- TiAs (space group P63/mmc): GGA-PBE heat of formation -0.92 eV per atom
- K3TeF (space group Pm-3m), +1.2% biaxial strain in the (001) plane: GGA-PBEsol me* 0.27 mₑ
- Cd2Hg2S2TeSe (space group Pm), +0.8% uniaxial strain along [001]: GGA-PBE unit-cell parameter a 7.596 Å, b 4.366 Å, c lattice constant 7.673 Å, mass per unit volume 6.223 g/cm³, nearest-neighbor distance averaged over all atoms 2.642 Å, shortest Se–neighbor distance in the first coordination shell 2.688 Å
- IrCuAl5 (space group Cm): GGA-PBEsol heat of formation -0.32 eV per atom
- FeMn2CSn (space group P4/mmm), +3% [100] uniaxial strain, lateral dimensions fixed: GGA-PBEsol magnetic moment per atom 0.82 μB/atom
- HgKNaTe2 (space group P-4m2), same cell size and shape as NaAgHgTe2: GGA-PBEsol nearest-neighbor distance averaged over all atoms 2.861 Å, mean distance d_avg of the 8 nearest atoms from the K site 3.172 Å
- GeO2 (space group C2221), (001) biaxial strain, ε = -2%: GGA-PBE me* 0.62 mₑ
- WMoO6 (space group Pmm2), +0.5% biaxial strain in the (010) plane: GGA-PBE strain energy 0.534 meV per atom, average in-plane stress (σxx + σyy)/2 (tensile > 0) 1.494 GPa
- RuFe (space group P4/nmm), (001) biaxial strain, ε = -1.5%: GGA-PBEsol unit-cell parameter a 2.657 Å, c lattice constant 13.59 Å, mass per unit volume 10.87 g/cm³, nearest-neighbor distance averaged over all atoms 2.495 Å, shortest Fe–neighbor distance in the first coordination shell 2.395 Å, longest Fe–X distance (X = first-shell neighbor) 3.197 Å
- CoLiOSe (space group R3m), at a pressure of 4.5 GPa: r²SCAN me* 2.10 mₑ
- CuLiClBr (space group P3m1): GGA-PBEsol (remark: without LO-TO splitting) highest optical phonon frequency at Γ 374 1/cm
- TiCrCN (space group P4/mmm), -1% uniaxial deformation along [100]: r²SCAN (remark: not the ground state) magnetic moment per atom 0.70 μB/atom